Calculated properties

Calculations on a free-standing (111) film of 5 cation layers cut from monoclinic (P21/c) ZrO2 (with 2 × (O replaced by NH) on each face per 49 Å² cell) with PBEsol on r²SCAN+rVV10 geometries (remark: not checked against measurements; sensitive to the arrangement of H) yield a vacuum-level difference ΔE_vac between the two sides (absolute value) of 0.00 eV.
Calculations on a slab model of the orthorhombic Pca21 Hf0.5Zr0.5O2 (110) surface (free-standing, 8 cation layers) (P along c, Hf and Zr ordered on alternate planes, 3 NH substituted for as many O per 37 Å² on each face) with LDA on r²SCAN+rVV10 geometries (remark: not checked against measurements; sensitive to the arrangement of H) yield a vacuum-level difference ΔE_vac between the two sides (absolute value) of 0.00 eV.
With r²SCAN+rVV10, we obtain for an unsupported (112) thin film of I41/amd anatase TiO2 with a thickness of 6 metal-atom layers (each face with 1 O exchanged for NH per 29 Å²) (remark: not checked against measurements; sensitive to the arrangement of H) a vacuum-level difference ΔE_vac between the two sides (absolute value) of 0.01 eV and an IE shift vs. bare film (from bulk Ev, avg. of both faces) of -0.98 eV.
With r²SCAN+rVV10, we obtain for a T-phase (P42/nmc) HfO2 (001) film with 6 layers of metal ions and vacuum on both sides (orientation given for a 3.6 × 3.6 × 5.2 Å bulk cell, each surface carrying 2 adsorbed H2O per 25 Å²) (remark: not checked against measurements; the film left that phase as it relaxed, and what it became depends on the search; sensitive to the arrangement of H) a vacuum-level difference ΔE_vac between the two sides (absolute value) of 0.82 eV.